DFT results

Task: estimate the ωB97X-D3(BJ) result for the gas-phase reaction TiCl4 + cyclo[CH2SiH2CH2SiH2] → Ti(CH2SiH2CH2SiH2Cl)Cl3 (second reactant: a molecular model of a carbosilane ring of two Si; surface modeled: a low-k organosilicate).
Answer: net atomic charge of Ti in the product from Hirshfeld population analysis 0.44 e and Hirshfeld charge of the reaction-site Si atom in the product 0.34 e